First-principles data

Task: estimate the DFT-HSE06 result for a complex of a substitutional arsenic atom and a substitutional platinum atom in silicon (charge -1, spin 1, about C3v symmetry, nucleus: Pt with 3 Si at 2.31 Å and 1 As at 2.42 Å, part of the defect and with the most spin) (remark: transition-metal guests' couplings missed their lab check; the ground state is unsure; sensitive to the k-mesh; much of the isotropic part may be the PAW potential's error; the orbital term is left out, and may be large).
Answer: platinum-195 hyperfine interaction principal value of least magnitude -178 MHz, middle-magnitude principal ¹⁹⁵Pt HFCC -178 MHz, platinum-195 hyperfine interaction principal value of largest magnitude -607 MHz and core-polarization part of the isotropic ¹⁹⁵Pt hyperfine coupling -132 MHz